Simulation summary

HISS predicts that the (010) surface of Cd3Se2Te [Cc] (7.6 Å film) has a calculated Eg of 2.4 eV.
HSE06 hybrid DFT gives Cd(Zn) in Cu₂ZnSnS₄ (copper zinc tin sulfide) [Pmn2₁, No. 31] (1 in every 4 substituted) (remark: doubtful: it includes the strain energy of another functional's geometry) a substitution energy of 0.4 eV.